Simulation summary

1. Sn at the Σ13 (431)[-111] symmetric tilt grain boundary in bcc Mo, most stable site, one solute atom per 1.01 nm²: r²SCAN nearest Mo neighbour distance from the Sn solute 2.78 Å, Bader charge of the tin solute -0.13 e, Voronoi atomic volume of segregated Sn 18.9 Å^3